α-quartz SiO2 (P3221), Ga on Si's site, charge +1, spin 1, about C1 symmetry, nucleus: O with 1 Si at 1.69 Å and 1 Ga at 1.93 Å, with the most spin, mean of 2 alike by r2SCAN on HSE06 geometries (remark: HSE06, which gave the structure, may spread the hole too far) => quadrupole coupling eQVzz/h of ¹⁷O -9.22 MHz, net spin on the atom (in its Voronoi cell) 0.647 electrons
clean RuAl(110), Co atom (bonded to 3 C and N, and to 2 Al and Ru of the surface) of intact adsorbed Co(CO)3(NO), coverage 1.00 per nm² by PBEsol ΔSCF on r2SCAN+rVV10 geometries (remark: its lab check passed, but had no case like this; its calibration, in a metal, may not carry over; at best metastable, as a reacted form is lower; less sure for a transition metal in a compound) => core-level Co 2p3/2 binding energy (from the Fermi level, calibrated to one measured line) 779.04 eV
isolated neutral Ca–V atom pair, lowest electronic state found, spin-unrestricted by scalar-relativistic r2SCAN => expectation value of S² (1.8 Å apart) 8.89, expectation value of S² (2 Å apart) 9.07, expectation value of S² (2.2 Å apart) 9.18, expectation value of S² (2.4 Å apart) 9.25
a regular O atom near the interface of amorphous Al2O3 on β-Ga2O3(-201), 5.0 Å into the amorphous Al2O3 from interface 1, total charge +1, reaction: O-H → H on another O, sought towards the channel's middle by HSE06 + transition-state theory with a kT/h prefactor (remark: one path at one site in one model; not checked against measurements) => log10 of the zero-point-corrected forward rate per second (at 125 °C) 2.2, log10 of the zero-point-corrected forward rate per second (at 400 °C) 6.8
an O vacancy in amorphous InGaZnO4 of low density (4.75 g/cm³), Fermi level at the conduction band minimum, against ½O2 by DD-PBE0 (remark: a learned potential made the glass; not checked against measurements) => standard deviation over sites of the formation energy (charge +2) 0.68 eV, standard deviation over sites of the formation energy (charge 0) 0.53 eV
isolated neutral In–Cs atom pair, lowest electronic state found, relative to the separate atoms by scalar-relativistic ωB97M-V (remark: not checked against measurements) => interaction energy (0.35 Å apart) 9704.9 eV, interaction energy (0.4 Å apart) 6794.2 eV, interaction energy (0.45 Å apart) 4906.4 eV, interaction energy (0.5 Å apart) 3625.3 eV, interaction energy (0.6 Å apart) 2038.6 eV, interaction energy (0.7 Å apart) 1204.0 eV
atomic Cl adsorbed on β-Si3N4(0001) with 6.0 Si-H and 6.0 NH per nm², coverage 0.67 per nm² by r2SCAN+rVV10 (remark: the gap nearly closes, so it's sensitive to the cell and method) => nonlocal dispersion term of the adsorption energy -0.13 eV, zero-point energy change on adsorption 0.02 eV, highest harmonic wavenumber of the adsorbate 120 cm-1
AlN, Al_i, charge 0, spin 1/2, about Cs symmetry, nucleus: N with 4 Al at 1.85 to 1.90 Å, 3.65 Å from the atom with the most spin by r2SCAN on HSE06 geometries => quadrupole coupling eQVzz/h of ¹⁴N -0.41 MHz, net spin on the atom (in its Voronoi cell) 0.069 electrons
Rh_3 cluster adsorbed on Ir(111), lowest form found, unreacted with the surface by r2SCAN+rVV10 (remark: this method missed its lab check) => binding energy per atom against isolated adatoms (positive if bound) 0.49 eV, energy to detach one atom as an isolated adatom 0.92 eV, energy per atom relative to the bulk metal 0.81 eV, binding energy per atom against free atoms (positive if bound) 4.98 eV
amorphous oxide with a metal composition of In:Ga:Zn = 1:3:2, Zn atom (bonded to 4 O at 1.92 to 2.00 Å), defect-free, quenched sample 3 by DFT-r2SCAN (remark: such values missed their lab check; a learned potential made the glass) => quadrupole coupling C_Q of ⁶⁷Zn 19.4 MHz, field-gradient asymmetry η 0.56
H atom transfer from adsorbed CH3CH2CH2CH to the Al-terminated Al3Ti(110) surface, leaving CH3CH2CH2C* by harmonic transition-state theory on RPBE//rev-vdW-DF2 => log10 of the forward rate constant in s⁻¹ (200 °C) 7.8, log10 of the forward rate constant in s⁻¹ (300 °C) 8.7, log10 of the forward rate constant in s⁻¹ (400 °C) 9.4, log10 of the backward rate constant in s⁻¹ (300 °C, per site at unit coverages) 10.9
Ni (Fm-3m), solute Cd on the (111) surface, unreconstructed, with the A step (close-packed, with a square microfacet), on the vicinal (557) surface with terraces 12.0 Å wide, one Cd per 7.3 Å of step, with Cd in place of a top-layer Ni atom in the terrace's middle by DFT-PBEsol => magnetic moment of Cd 0.0 μB
gaseous BH2(SiMe3), name: (trimethylsilyl)borane by r2SCAN-D4//ωB97X-D3(BJ) (remark: not checked against measurements) => vertical ionization energy 9.35 eV, adiabatic ionization energy (the cation is rearranged) 7.94 eV, vertical electron affinity 0.60 eV, adiabatic electron affinity 0.88 eV, anion vertical detachment energy 1.01 eV
ligand redistribution MoO2F2(g) + AlH(CH3)2(g) → MoH(O)2F(g) + Al(CH3)2F(g) by ωB97M-V//ωB97X-D3(BJ) => Eckart tunneling factor at the highest transition state (100 °C) 1, Eckart tunneling factor at the highest transition state (200 °C) 1, Eckart tunneling factor at the highest transition state (300 °C) 1, Eckart tunneling factor at the highest transition state (400 °C) 1
a-HfO2 slab with 6.7 surface OH per nm², reaction O-H* + Hf(NMe2)4 → O-Hf(NMe2)3* + HNMe2 (Hf(NMe2)4 = tetrakis(dimethylamido)hafnium) at a full inhibitor layer of trimethoxy(propyl)silane (bound by Si(nPr)(OMe)3 + H* → SiC5H13O2* + CH4O; 2.5 per nm²), less one molecule per cell,, 1.19 nm² cell, gas at 10 Pa by transition-state theory on rev-vdW-DF2//r2SCAN+rVV10 (remark: not checked against measurements; from a constrained structure, not a true saddle; one patch of a glass that a learned potential made; the top may be a constrained point on the way into the layer; with estimated vibrations) => Arrhenius activation energy of the reaction from the adsorbed state (250 °C) 0.88 eV, log10 of the rate constant of the reaction from the adsorbed state in s⁻¹ (250 °C) -1.0, log10 of the reverse rate constant in s⁻¹ (250 °C) 7.2, log10 of the reaction probability per collision (250 °C) -13.6
amorphous oxide with a metal composition of In:Ga:Zn = 1:2:1, O atom (bonded to 1 Ga and 2 Zn; 2.12 Å from the defect) at an O vacancy (charge +2; the missing O was bonded to 1 In and 2 Ga; nearest metals In at 1.8 Å, Ga at 2.1 Å, Ga at 2.9 Å, Zn at 3.2 Å and Ga at 3.3 Å) by HSE06 on r2SCAN geometries (remark: such values missed their lab check; a learned potential made the glass) => quadrupole coupling C_Q of ¹⁷O -2.44 MHz